Calculated properties

formula; space group; system; functional; result; expt.
dhcp Pd; -; -; MACE-MPA-0 (machine-learned potential); incompressibility 142 GPa; Pd (Fm-3m): bulk modulus 180.8 GPa (298 K, isothermal)
ErCoSi; No. 62; -; DFT-PBE; "unit cell dimension a 6.795 Å; b-axis lattice constant 4.148 Å; cell length c 6.935 Å"; -
Hf2Zr5CN6; No. 8; -; PET-OMat-S (machine-learned potential); lowest Γ-point phonon frequency excluding acoustic modes (imaginary reported as negative) 103.5 cm⁻¹; -
ordered ZrS1.5Se0.5; -; 2D form; DFT (r2SCAN); E_vac − E_VBM 6.5 eV; -
CsW2O6; Fd-3m; -2% biaxial strain in the (001) plane; DFT-PBEsol; volume per atom 15 A^3/atom; -
ordered Mg0.25Zn0.75O; No. 215; -; vdW-DF2; electron band mass 0.22 m_0; -
InAl2P3; No. 25; +1% uniaxial deformation along [010]; PBE+D3; computed band gap 1.5 eV; -
rock-salt LiI; -; at a pressure of 2 GPa; GW (G₀W₀@PBE); computed band gap 6.0 eV; LiI (rock salt, Fm-3m) at ambient pressure: band gap 6.1 eV (mostly low-temperature values)